Computed values

Ba$_2$CuPd$_2$ (space group Immm, #71); r2SCAN; real relative permittivity (n² − k²) at 633 nm -0.20; imaginary part of the dielectric constant at a wavelength of 633 nm 11